DFT results

1. wurtzite BeO (P6_3mc, #186), uniaxially strained by +0.8% along [0001]: DFT-PBEsol εs 7.1; vs experiment: unstrained BeO (P63mc): static permittivity = 6.5 (ceramic, at 1 MHz)